Ti4NbN2 (space group R-3m) by r2SCAN => ΔH_f -1.17 eV atom⁻¹
AgC₂O₆Pd (space group P1̄) by r2SCAN => spacing between the uppermost valence band and the next one of like spin 0.25 eV
Ag₇BaPd₅ (space group Imm2) by r2SCAN => interband contribution to ε_2 at 3 eV 9.2, interband contribution to ε_2 at 5 eV 4.4
NdS₃Tm (space group P2₁/m) by r2SCAN => Bader partial charge averaged over Nd sites 1.97 e, Bader partial charge averaged over Tm sites 1.98 e, Bader partial charge averaged over S sites -1.32 e